Simulation summary

| compound | system | method | remark | result |
|---|---|---|---|---|
| amorphous Si3N4 with 4.3 NH2 and 4.3 NH per nm² | etch step (*N)2(*NH)Si(OH) + H2O(g) + H2O(g) → (*N)(*NH)Si(OH)2 + *NH + H2O(g) (H2O breaking the Si-N back bond (to *N), with a second H2O as the proton's relay), at the Si that starts bonded to O at 1.64, N at 1.71, N at 1.79 and N at 1.86 Å, whose 1.86 Å bond breaks, 1.16 nm² cell | rev-vdW-DF2//r2SCAN+rVV10 | not checked against measurements; its edge-sharing tetrahedra may be unusually reactive; one patch of a glass that a learned potential made; one site of one small amorphous model; the surface is metastable, as it has a lower form | energy of reaction for infinitely separated reactants and products -1.57 eV |
| loss of one O atom from adsorbed CH$_{3}$N(CH$_{3}$)CH$_{2}$C(CH$_{3}$)O to the surface, forming CH$_{3}$CCH$_{2}$N(CH$_{3}$)CH$_{3}$* and O*, on Al-terminated NiAl(100) | - | RPBE//rev-vdW-DF2 | not checked against measurements | reaction energy with each species adsorbed separately -1.06 eV |
| reaction Ru(C2H5)Cp(CO)2* + O* → Ru(cyclo[CCHCHCHCH])(C2H5)(CO)2* + OH* on Ru(10-11) | - | RPBE//rev-vdW-DF2 | this method puts whole depositions too far uphill; a ligand is bound by another atom than usual; an adsorbate's ring lies on the surface, and has nearly left its metal | reaction energy with each species adsorbed separately -0.81 eV |
| otherwise H-covered Si(110) | reaction SnCl3* + H* → SnCl2* + HCl(g) (elimination from an adsorbed fragment; the group's Cl leaves with the other site's H, and its Sn atom bonds to that site) at two bonded surface atoms (Ge-SnCl3 and Ge-H), 1.25 nm² cell | r2SCAN+rVV10 | not checked against measurements | reaction energy to the separated products 2.11 eV; ΔE$_{rxn}$ to the adsorbed products, prior to product desorption 1.96 eV; desorption energy E$_{des}$ of the gaseous product 0.15 eV |
| otherwise H-covered 3C-SiC(001)-2×1 | reaction NH2* → NH* + H* (decomposition of an adsorbed fragment; the group's H moves to a surface Si atom that is bonded to its site) at the two atoms of one dimer (Si-NH2 and bare Si), 1.52 nm² cell | r2SCAN+rVV10 | not checked against measurements; other bonds change too; the reference surface relaxed to a lower form | reaction energy 1.86 eV |
| α-cristobalite SiO$_{2}$(101) with a single-silanol surface concentration of 4.9 × 10¹⁴ cm⁻² | reaction O-Ta(NMe2)4* → O-TaH(NMe2)3* + MeN=CH2 (β-hydride elimination; following O-H* + Ta(NMe2)5 → O-Ta(NMe2)4* + HNMe2; the grafted Ta is bonded to one O of the surface), computational cell spanning 1.63 nm^2 | RPBE//r2SCAN+rVV10 | not checked against measurements | reaction energy to the separated products 1.19 eV; ΔE$_{rxn}$ to the separated products at the best site found 0.91 eV; ΔE$_{rxn}$ to the adsorbed products, prior to product desorption 1.70 eV; desorption energy E$_{des}$ of the gaseous product -0.51 eV |
| GaN(0001) with OH on 75% and H$_{2}$O on 25% of the top-layer Ga atoms | reaction O-H* + ZnEt2 → O-ZnEt* + C2H6 (first ligand exchange), 1.05 nm² simulation cell | r2SCAN+rVV10 | not checked against measurements; other bonds change too; the polar slab has an unscreened field | E$_{rxn}$ (separated products vs. separated reactants) -2.45 eV; E(adsorbed products) − E(separated reactants), before desorption -2.69 eV; E$_{des}$ of the gaseous product 0.24 eV |
| elementary step *AlH(acac) → *AlH + *acac on the Al/Ru termination of RuAl(110) | acac: acetylacetonate | optB88-vdW//rev-vdW-DF2 | this method puts whole depositions too far uphill | reaction energy with each species adsorbed separately 1.04 eV |
| fluorinated α-Al$_{2}$O$_{3}$(0001) with 10.2 F/nm² | ligand transfer F* + AlCl(CH3)2 → CH3* + AlFCl(CH3), which hands CH3 to a top Al atom (originally bonded to 2 O and 2 F; already with 2 CH3 in place of as many F), in-plane supercell area: 1.37 nm2 | HSE06-D3(BJ)//r2SCAN+rVV10 | not checked against measurements; a state may be metastable; the starting surface has a lower form | energy of the separated products relative to the separated reactants, in the most stable surface configuration found 1.28 eV |
| (2×1)-reconstructed Si(100) carrying one H on every dimer atom | etch step (*Si)2(*SiH)SiF + F(g) → (*Si)(*SiH)SiF2 + *Si• (F• breaking the Si-Si back bond), in-plane supercell area: 1.18 nm2 | r2SCAN+rVV10 | not checked against measurements | reaction energy relative to the separated reactants -3.75 eV |
| reaction Hf(CH3O)(MeCp)2(NH3)* → Hf(CH3OH)(MeCp)2(NH2)* on Hf/N-terminated HfN(100) | - | r2SCAN+rVV10//rev-vdW-DF2 | this method puts whole depositions too far uphill | reaction energy with each species adsorbed separately 0.49 eV |
| amorphous Ta2O5 | reaction Ta-O + HBr → Ta-Br + H-O of one molecule with one Ta-O bond, at one 1.9 Å bond picked for a low transition state and for a low product, with the attacked Ta bonded to 5 O, and the leaving O to 2 Ta at an angle of 147° to the bond | r2SCAN on r2SCAN+rVV10 geometries | the same calculation in r2SCAN+rVV10 missed its lab check on reaction energies; a learned potential made the glass; other bonds change too; the search is unsure in glasses with a metal; the attacked bond doesn't fully break | E(product) − E(empty glass) − E(free molecule) 0.02 eV |
| the reaction CH2CH* → C2H2* + H* on Si/Ti-terminated C54-TiSi2(131) (axes a < b < c) | - | RPBE//rev-vdW-DF2 | not checked against measurements | reaction energy with each species adsorbed separately 0.15 eV |
| reaction Si$_{3}$H$_{8}$* → SiH$_{3}$SiH$_{2}$SiH$_{2}$* + H* on Si-terminated NiSi$_{2}$(111) precovered with 1.7 PF$_{3}$ per nm² | periodic surface cell of 1.15 square nanometres | r2SCAN+rVV10//rev-vdW-DF2 | not checked against measurements; an adsorbed state may be short-lived | reaction energy with each species adsorbed separately -0.94 eV |
| reaction Al(N(CH3)2)2(Me-amd)* → Al(N(CH3)2)(Me-amd)* + N(CH3)2* on Al/Cu-terminated θ-CuAl2(101) | Me-amd: N,N'-dimethylacetamidinate | RPBE//rev-vdW-DF2 | this method puts whole depositions too far uphill | reaction energy with each species adsorbed separately -0.83 eV |
| O$_{2}$_ads → 2 O_ads on Rh(111) (PF$_{3}$ precoverage = 3.0 nm⁻²) | periodic surface cell of 1.01 square nanometres | optB88-vdW//rev-vdW-DF2 | not checked against measurements | reaction energy with each species adsorbed separately -2.61 eV |
| splitting of surface-bound Si$_{3}$H$_{8}$ into adsorbed SiH$_{3}$SiH$_{2}$SiH$_{2}$ and one hydrogen adatom on the silicon-terminated (110) face of Mo$_{3}$Si precovered with 8.9 chlorine atoms per square nanometer | periodic surface cell of 1.35 square nanometres | RPBE//rev-vdW-DF2 | not checked against measurements; the surface itself rearranges; the layer rearranges into a higher form than its reference, and a lower one may exist; an adsorbed state may be short-lived | reaction energy with each species adsorbed separately 1.24 eV |
| the reaction Al(C2H5)3I* → Al(C2H5)2I* + C2H5* on Al/Cu-terminated η2-CuAl(001) (axes b < c < a) | - | RPBE//rev-vdW-DF2 | this method puts whole depositions too far uphill | reaction energy with each species adsorbed separately -0.62 eV |
| loss of one I atom from adsorbed CH$_{3}$I to the surface, forming CH$_{3}$* and I*, on Al-terminated Ni$_{2}$Al$_{3}$(10$\bar{1}$1) | - | rev-vdW-DF2 | not checked against measurements | reaction energy with each species adsorbed separately -2.38 eV |
| reaction C2* → 2 C* on Al/Co-terminated CoAl(110) precovered with 14.3 Al per nm² | periodic surface cell of 0.91 square nanometres | r2SCAN+rVV10//rev-vdW-DF2 | not checked against measurements; an adsorbed state may be short-lived; the surface itself rearranges; the slab's lower magnetic state isn't used | reaction energy with each species adsorbed separately -0.55 eV |
| the reaction MoO2Cl2* + SiCl3* → MoO2Cl* + SiCl4* on Si-terminated Mo5Si3(110) | - | optB88-vdW//rev-vdW-DF2 | this method puts whole depositions too far uphill | reaction energy with each species adsorbed separately 0.73 eV |
| the reaction Ni(CH2CHCH2)(Cp)* + O* → Ni(Cp)* + CH2CHCH2O* on Ni(111) | - | RPBE//rev-vdW-DF2 | this method puts whole depositions too far uphill | reaction energy with each species adsorbed separately -0.82 eV |
| the reaction AlH(CH3)2* → AlH(CH3)* + CH3* on Al/Ir-terminated IrAl(110) precovered with 2.9 CH2CHCH2 per nm² | 1.02 nm² cell | optB88-vdW//rev-vdW-DF2 | this method puts whole depositions too far uphill; a bond is so stretched that an adsorbate may be little more than its pieces | reaction energy with each species adsorbed separately -0.06 eV |
| CH$_{3}$CHCHC* dissociation to CH$_{2}$CHCHC* + H* at the (0001) surface of cobalt | - | rev-vdW-DF2 | not checked against measurements | reaction energy with each species adsorbed separately -0.28 eV |